First-principles data

At the HSE06 ΔSCF on r2SCAN geometries level, La on Hf's site next to Y on Hf's site in HfZrO4 (Pc) (polar orthorhombic phase, Hf and Zr in alternate (001) planes, charge 0, atom: Y with 8 O at 2.10 to 2.60 Å, part of the defect) (remark: such values missed their lab check, which had only other elements) shows an Y 3d core-level binding energy shift relative to substitutional Y on the Hf site in charge state -1 of 0.26 eV.
According to PBEsol ΔSCF on r2SCAN geometries, a defect pair of Y incorporated on the Sn sublattice and Y incorporated on the Sn sublattice in α-tin monoxide (P4/nmm) (charge 0, atom: Y with 5 O at 2.17 to 2.28 Å, part of the defect) (remark: such values missed their lab check, which had only other elements; less sure, as charge may have moved towards the hole) has an Y 3d core-level binding energy shift relative to substitutional Y on the Sn site in charge state +1 of -0.54 eV.
At the r2SCAN ΔSCF level, a defect pair of Y incorporated on the Al sublattice and an interstitial H atom in aluminum nitride (charge +1, atom: Y with 5 N at 2.15 to 2.88 Å, part of the defect) (remark: such values missed their lab check, which had only other elements) shows an Y 3d core-level binding energy shift relative to substitutional Y on the Al site in charge state 0 of 1.10 eV, an Y 3d initial-state CLS vs. Y_Al (q = 0) of 1.09 eV and a final-state screening term in ΔE_B(Y 3d) relative to Y_Al(q = 0) of 0.01 eV.
At the r2SCAN ΔSCF level, a defect pair of C incorporated on the Al sublattice and Y incorporated on the Al sublattice in alpha-alumina (R3̄c) (charge -1, atom: Y with 7 O at 1.97 to 2.88 Å, part of the defect) (remark: such values missed their lab check, which had only other elements) shows an Y 3d core-level binding energy shift relative to substitutional Y on the Al site in charge state 0 of -0.57 eV, an Y 3d initial-state CLS vs. Y_Al (q = 0) of -0.58 eV and a final-state screening term in ΔE_B(Y 3d) relative to Y_Al(q = 0) of 0.01 eV.